We ran rev-vdW-DF2//r2SCAN+rVV10 on the reaction Al* + F* + HBr(g) → AlBr* + HF(g) at a top Al atom (originally bonded to 5 F) on alpha-AlF3 (01-12), 5-fold coordinated site (1.92 nm² cell) (remark: not checked against measurements; a state may be metastable) and found that its ligand uptake energy (negative = exothermic) is 1.02 eV.
When the reaction Zr(Me2amd)* + F* + H(Me2amd)(g) → Zr(Me2amd)2* + HF(g) (Me2amd = N,N'-dimethylacetamidinate) at the added Zr atom (originally bonded to 6 F) on β-ZrF4(100) bearing one additional ZrF4 unit (1.54 nm² cell) is calculated with rev-vdW-DF2//r2SCAN+rVV10 (remark: not checked against measurements), the ligand uptake energy (negative = exothermic) is 0.20 eV.
When the reaction Al(OCH3)* + F* + Si(CH3)3(OCH3)(g) → Al(OCH3)2* + SiF(CH3)3(g) at a top Al atom (originally bonded to 2 O and 2 F) on non-crystalline Al2O3 with 7.2 F atoms per square nanometre (1.11 nm² cell) is calculated with RPBE//r2SCAN+rVV10 (remark: not checked against measurements; one patch of a glass that a learned potential made; the surface is metastable, as it has a lower form), the ligand uptake energy (negative = exothermic) is -0.34 eV.
When the reaction Sr* + F* + Hacac(g) → Sr(acac)* + HF(g) at a top Sr atom (originally bonded to 7 F) on (111) SrF2 surface (1.29 nm² cell) is calculated with ωB97M-V//r2SCAN+rVV10 (remark: not checked against measurements), the ligand uptake energy (negative = exothermic) is 0.33 eV.
When the reaction Zr(py)* + pyridine(g) → Zr(py)2* (py = pyridine) at a top Zr atom (originally bonded to already come out onto the surface, 6.4 Å from its site, and has 6 F) on F-terminated m-ZrO2(-111) (18.0 F nm⁻²) (in a rebuilt form of the surface, 1.33 nm² cell) is calculated with ωB97M-V//r2SCAN+rVV10 (remark: not checked against measurements; crowded by its periodic images; includes a rearrangement of the surface; the surface has many rebuilt forms, and lower ones may exist; the surface is metastable, as it has a lower form), the ligand uptake energy (negative = exothermic) is -1.84 eV.
We ran ωB97M-V//r2SCAN+rVV10 on the reaction Ba* + F* + Al(CH3)3(g) → Ba(CH3)* + AlF(CH3)2(g) at a top Ba atom (originally bonded to 7 F) on BaF2(111) (1.48 nm² cell) (remark: not checked against measurements) and found that its ligand uptake energy (negative = exothermic) is 0.99 eV.
When the reaction Hf(acac)2* + F* + Sn(acac)2(g) → Hf(acac)3* + SnF(acac)(g) at the added Hf atom (originally bonded to 6 F) on HfF4(100) plus one HfF4 unit (1.52 nm² cell) is calculated with RPBE//r2SCAN+rVV10 (remark: not checked against measurements; a state may be metastable; crowded by its periodic images), the ligand uptake energy (negative = exothermic) is 0.66 eV.
When the reaction Hf(THF)* + THF(g) → Hf(THF)2* at a top Hf atom (originally bonded to 4 O and 3 Cl) on chlorinated monoclinic HfO2(-111), with 9.2 Cl per nm² (1.31 nm² cell) is calculated with ωB97M-V//r2SCAN+rVV10 (remark: not checked against measurements; a state may be metastable; crowded by its periodic images; includes the strain of a crowded layer; may include a rearrangement of the surface), the ligand uptake energy (negative = exothermic) is -0.88 eV.